Computed values

α-cristobalite SiO2 (101) with silanol number α_OH = 4.9 nm⁻² (single silanols), surface O atom (bonded to Si, and to Mo of the adsorbate; 0.4 Å below the adsorbate-free surface's top heavy atom) beside the adsorbed product of the step O-MoCl4* + N2H4 → O-MoCl3(NHNH2)* + HCl (earlier: MoCl5 binds at O-H and loses Cl as HCl), surface coverage 0.61 nm⁻² / r2SCAN on r2SCAN+rVV10 geometries (remark: the product may have lower forms) / ground-state q_Bader(O): -1.32 e / Bader charge of O with the core hole (hole charge included): -0.81 e